Calculated properties

YMg32Rh31Si32 (Cm) by PBEsol → volume 15.4 Å³ per atom
orthorhombic Y$_2$Ru$_2$Si (Immm, orthorhombic) by r²SCAN → volume 19.6 Å³ per atom
double perovskite La$_2$MnTiO$_6$ by r²SCAN → volume 12.7 Å³ per atom
orthorhombic La$_2$Pd$_2$Ga (Immm, orthorhombic) by r²SCAN → shear modulus 26 GPa, Young's modulus 70 GPa
spinel Co$_2$GeO$_4$ by HSE06 (remark: the magnetic order is undecided) → net moment 0.86 μB per atom
ScPd2Sn2 (Pmmn) by RPBE (remark: +1.38 eV and +1.69 eV on other faces) → adsorption energy of H less that of S by RPBE 1.73 eV
monoclinic Ba$_2$GeAs$_2$ (P2$_1$/c, monoclinic) by HSE06 with spin-orbit coupling → calculated band gap 0.90 eV
monoclinic NaTiO(AsO$_4$) (P2$_1$/c, monoclinic) by r2SCAN+rVV10 → volume 11.9 Å³ per atom
tetragonal V$_7$Sn (I4/mmm, tetragonal) by PBEsol → density 7.10 g/cm³, energy above competing phases 24 meV/atom, states at Fermi level 1.45 per eV per atom
triclinic TiTaSbO$_6$ (P$\bar{1}$, triclinic) by r²SCAN → density 6.70 g/cm³, energy above competing phases 8 meV/atom, cohesive energy 6.27 eV/atom
KCuTe (P63/mmc) by the study of doping limits (r2SCAN, against HSE06's band edges) → n-type doping limit below the conduction-band bottom 1.16 eV, p-type doping limit above the valence-band top -1.23 eV
parkerite-type Pd$_3$Bi$_2$Se$_2$, (001) facet by the study of adsorption in HSE06 (starting from r2SCAN's structures) → adsorption energy of OH by HSE06 0.65 eV, adsorption energy of O by HSE06 1.96 eV, adsorption energy of O less that of OH by HSE06 1.31 eV
TmAgSi (P-62m) by r²SCAN → shear modulus 64 GPa, Young's modulus 158 GPa
Sr2Ni9Ge (Cmmm) by r²SCAN (remark: the magnetic order is undecided) → net moment 0.24 μB per atom
Mg2GaSbO6 (R3) by r²SCAN → bulk modulus 184 GPa
orthorhombic CoRu$_5$Al$_6$ (Cmmm, orthorhombic) by r²SCAN → volume 13.0 Å³ per atom